DFT results

crystal, symmetry, method, bulk elastic modulus [GPa], measured
NaSrP, "P-62m, hexagonal", PET-OMAD-S (machine-learned potential), 38, -
NaSr2AsO, "P4/mmm, tetragonal", SevenNet-l3i5+D3(BJ) (machine-learned potential), 49, -
Pd2CuZn6, "P-62m, hexagonal", DFT-PBEsol, 131, -
CaSnTeO6, "P312, trigonal", DFT-PBEsol, 101, -
CaRhNiGe2, "I-4m2, tetragonal", DFT-HSE06, 106, -
ZrPtGe2, "P4/nmm, tetragonal", DFT-PBEsol, 143, -
Cd2Zn2STe3, Amm2, DFT-PBEsol, 49, -
Cs2PbH4, "I4/mmm, tetragonal", PET-MAD-S 1.6+D3(BJ) (machine-learned potential), 17, -
Ca4Ni, "Pm-3m, cubic", DFT-PBEsol, 26, -
MgNaAgSnS4, "I-4, tetragonal", PET-OMat-S (machine-learned potential), 41, -
Sn2Te5, "C2/m, monoclinic", PET-MAD-S 1.6 (machine-learned potential), 15, -
CaLaPt4, "F-43m, cubic", DFT-PBEsol, 159, -
MgTi2Ir, "Fm-3m, cubic", DFT-PBEsol, 157, -
YFe2SiP, I4mm, DFT-PBEsol, 168, -
BeCd3Se2Te2, "C2, monoclinic", SevenNet-0 (machine-learned potential), 42, -
zinc oxide (ZnO), "F-43m, cubic", PET-OMAD-S (machine-learned potential), 143, "ZnO (wurtzite, P63mc): bulk modulus = 139 GPa (low-temperature limit)"